Computed values

crystal	symmetry	theory	remark	result
Ti2Ru3Sb2	R3m	r2SCAN meta-GGA	signs depend on the cell's orientation	electrons' part of the Pockels coefficient (r33) -0.25 pm/V; electrons' part of the Pockels coefficient (r51) 0.09 pm/V; electrons' part of the Pockels coefficient (r13) 0.08 pm/V; electrons' part of the Pockels coefficient (r22) -0.59 pm/V
Al2AuAgO4	P-6m2, hexagonal	r2SCAN meta-GGA	signs depend on the cell's orientation	electrons' part of the Pockels coefficient (r22) -0.17 pm/V
InBiSe3	R3m, rhombohedral	r2SCAN and r2SCAN+rVV10	signs depend on the cell's orientation	electrons' part of the Pockels coefficient (r33) -2.54 pm/V; electrons' part of the Pockels coefficient (r22) -0.83 pm/V; electrons' part of the Pockels coefficient (r51) -0.70 pm/V; electrons' part of the Pockels coefficient (r13) -0.52 pm/V
ordered Hf0.5Zr0.5O2	I41md, tetragonal	r2SCAN meta-GGA	signs depend on the cell's orientation	electrons' part of the Pockels coefficient (r51) -0.01 pm/V; electrons' part of the Pockels coefficient (r33) -0.01 pm/V; electrons' part of the Pockels coefficient (r13) -0.01 pm/V